Calculated properties

With HSE06 hybrid DFT, we obtain for a free-standing 2D crystal of In2Sb2Te5Se (remark: doubtful: it includes the strain energy of another functional's geometry) a mixing enthalpy ΔH_mix with respect to InSbSe3 and InSbTe3 in the same 2D structure of 3.552 meV per atom.